| crystal | symmetry | functional | result |
|---|---|---|---|
| Cu2 S1 Se3 Tl2 | C2 | PET-OMat-S (machine-learned potential) | Voigt–Reuss–Hill shear modulus 17.97 GPa; aggregate Young's modulus Y (VRH) 48.08 GPa |
| Cd1 S4 Zn3 | P4̄3m | r2SCAN+D3(BJ) | Voigt–Reuss–Hill shear modulus 28.72 GPa; aggregate Young's modulus Y (VRH) 76.54 GPa; elastic stiffness constant C11 99.13 GPa; elastic stiffness constant C12 64.56 GPa; elastic stiffness constant C44 40.37 GPa |